Calculated properties

r²SCAN gives VPt (Pmma) a density of states at the Fermi level of 0.65 per eV per atom.
r²SCAN predicts that LaPd2GaGe (P4/nmm) has a density of states at the Fermi level of 0.67 per eV per atom.
r²SCAN gives orthorhombic intermetallic AuAl (Pnma) a density of states at the Fermi level of 0.23 per eV per atom.
r2SCAN+rVV10 predicts that monoclinic barium palladium thallium bromide (Ba6Pd2TlBr3) (C2/m) has a density of states at the Fermi level of 0.48 per eV per atom.
r²SCAN predicts that HfTiCu (P4/mmm) has a density of states at the Fermi level of 0.49 per eV per atom.
r²SCAN gives orthorhombic intermetallic Ta6Mo5Au (Immm) a density of states at the Fermi level of 0.49 per eV per atom.
r²SCAN gives Y2SnN (P63/mmc) a density of states at the Fermi level of 0.29 per eV per atom.
r²SCAN predicts that orthorhombic intermetallic La8PdIn2 (Immm) has a density of states at the Fermi level of 1.09 per eV per atom.
r²SCAN predicts that tetragonal intermetallic Mg2PtIn8 (P4/mmm) has a density of states at the Fermi level of 0.37 per eV per atom.
r²SCAN gives orthorhombic intermetallic Zr3RhIr2 (Immm) a density of states at the Fermi level of 0.46 per eV per atom.
r²SCAN predicts that tetragonal intermetallic Ta2Nb5Sn (I4/mmm) has a density of states at the Fermi level of 1.08 per eV per atom.
r2SCAN+rVV10 predicts that hexagonal zirconium(IV) telluride (P63mc) has a density of states at the Fermi level of 0.21 per eV per atom.
r²SCAN gives cubic intermetallic Y6Pt13Ga4 (Im-3m) a density of states at the Fermi level of 0.27 per eV per atom.
r²SCAN gives hexagonal magnesium iron antimonide (Mg14FeSb) (P-6m2) a density of states at the Fermi level of 0.41 per eV per atom.
r²SCAN gives CuTaTe2 (P21/m) a density of states at the Fermi level of 0.31 per eV per atom.
r²SCAN gives Sr6Cu2N (P21/c) a density of states at the Fermi level of 0.56 per eV per atom.